At the r2SCAN level, ScPS (Pnma, no. 62) shows a modulus of elasticity in shear of 70 GPa and a Young's modulus E of 171 GPa.